Task: estimate the r2SCANh result for CdGa18P18S (space group R3).
Answer: mean atomic volume 20.4 A^3/atom